According to r2SCAN+rVV10//rev-vdW-DF2, MoO2Cl2* + Si* → MoO2Cl* + SiCl* on Mo(110) predosed to 16.9 Si per nm² (1.12 nm² of surface per periodic cell) (remark: this method puts whole depositions too far uphill; the surface itself rearranges; the layer rearranges into a higher form than its reference, and a lower one may exist; a ligand has nearly left the adsorbed molecule) has a reaction energy (each species adsorbed separately) of -0.75 eV.
At the optB88-vdW//rev-vdW-DF2 level, the surface reaction CH3N(CH2)CH3_ads → N(CH3)2_ads + CH2_ads at the Al-terminated (001) surface of θ-CuAl2 (remark: not checked against measurements) shows a reaction energy (each species adsorbed separately) of -0.87 eV.
According to r2SCAN+rVV10//rev-vdW-DF2, the reaction Rh(CH2CHCHCH2)(Cp)* → Rh(CH2CHCCH2)(Cp)* + H* on Rh(111) (remark: this method puts whole depositions too far uphill; the slab's lower magnetic state isn't used) has a reaction energy (each species adsorbed separately) of -0.63 eV.
At the RPBE//rev-vdW-DF2 level, the reaction CO* → C* + O* on N-terminated ε-TaN(10-11) (remark: not checked against measurements) shows a reaction energy (each species adsorbed separately) of -1.41 eV.